- C5 Hf1 Ta5 (space group C2/m), compare: mixture: BEEF-vdW against the same mixture relaxed again BEEF-vdW decomposition energy ΔE_d (compound minus competing-phase mixture) 27 meV per atom
- PtAg3 (space group Pm-3m): r2SCAN meta-GGA theoretical density 12.95 g/cc, E_compound − E_competing phases 27 meV per atom, cohesion energy 3.59 eV/atom, electronic density of states at the Fermi level N(E_F) 0.30 per eV per atom
- FeRh4Si2 (space group R-3m), (0001) surface: r2SCAN meta-GGA E_vac − E_F 4.34 eV
- N5 Zr6 (space group C2/m): r2SCAN meta-GGA Wulff shape elongation 1, flatness of the Wulff polyhedron 1.006, area fraction of the dominant facet family in the Wulff shape 33 %, weighted surface energy of the Wulff shape 1.65 J/m2, formation energy at a particle size of 5 nm -1.592 eV/atom, equilibrium crystal shape (ECS) sphericity Ψ 0.82